Calculated properties

* Mn₂RhIr (I4/mmm, #139): r2SCAN meta-GGA reflectance (λ = 450 nm) 69 %, reflectance (λ = 550 nm) 64 %, reflectance (λ = 633 nm) 61 %, reflectance (λ = 650 nm) 61 %
* Bi₂NbO₅F (Pca2₁, #29): r2SCAN meta-GGA electric field gradient Vzz at Nb 9.01 ×10²¹ V/m², quadrupole asymmetry parameter for niobium 0.33, Nb NQCC (absolute value) 69.7 MHz, highest-frequency Nb NQR line 11.5 MHz, electric field gradient Vzz at F 1.87 ×10²¹ V/m², quadrupole asymmetry parameter for fluorine 0.43
* Ti₁₂Zn₃Sb (Pmmm, #47): r2SCAN meta-GGA volume 16.5 Å³ per atom
* LaCe₃Ti₄O₁₂ (Pm, #6): r2SCAN+U electric field gradient Vzz at La -9.87 ×10²¹ V/m², quadrupole asymmetry parameter for lanthanum 0.78, La NQCC (absolute value) 49.1 MHz, highest-frequency La NQR line 9.85 MHz
* ZrRuIn₅ (P4/mmm, #123): r2SCAN meta-GGA Zr-4d N(EF) per eV per Zr atom 0.73, Ru-4d N(EF) per eV per Ru atom 0.76, In-5s N(EF) per eV per In atom 0.029, In-5p N(EF) per eV per In atom 0.20
* Pb₃Sn₂GeTe₆ (C2/m, #12): r2SCAN+rVV10 average Bader charge of Pb 0.72 e, average Bader charge of Sn 0.72 e, average Bader charge of Ge 0.50 e, average Bader charge of Te -0.68 e
* CdPaBr₆ (C2/m, #12): HSE06 hybrid DFT calculated minimum direct band gap 2.79 eV
* CuAuZn₃ (Cmcm, #63): r2SCAN meta-GGA unscreened Drude ħω_p 8.21 eV, lowest unscreened intraband plasma energy over electric-field directions 8.05 eV, lowest-energy plasmon 11.59 eV, LSPR quality factor −ε′/ε″ (λ = 633 nm) 1.1, solar absorptance of an opaque sample 20 %, visible transmittance T_vis at a film thickness of 10 nm 24 %
* Cu3HfTe4 (P-43m): r2SCAN+rVV10 ε2^inter(0.5 eV) 13, ε2^inter(0.75 eV) 4.0, ε2^inter(1 eV) 3.5, ε2^inter(1.25 eV) 1.6, ε2^inter(1.5 eV) 1.3, ε2^inter(2 eV) 0.55
* Cs₄Ga₂S₅ (P1̄, #2): r2SCAN+rVV10 effective mass of electrons at an angle of 19° to [101̄] 0.74 m_e, effective mass of electrons at an angle of 29° to [11̄1] 1.2 m_e, conduction-band effective mass at 23° to the b direction 1.7 m_e
* CaRh₃Sn₂ (P6mm, #183): r2SCAN meta-GGA Rh 4d electron count per atom (filled states) 8.6, mean energy of the filled rhodium 4d states measured from the Fermi level -2.14 eV, Sn 5s electron count per atom (filled states) 1.4, mean energy of the filled tin 5s states measured from the Fermi level -7.97 eV, Sn 5p electron count per atom (filled states) 2.7, mean energy of the filled tin 5p states measured from the Fermi level -3.36 eV
* Cs₃Ru₂Cl₉ (P6₃/mmc, #194): r2SCAN+rVV10 electric field gradient Vzz at Ru 17.6 ×10²¹ V/m², quadrupole asymmetry parameter for ruthenium 0.00, Ru NQCC (absolute value) 196 MHz, highest-frequency Ru NQR line 58.7 MHz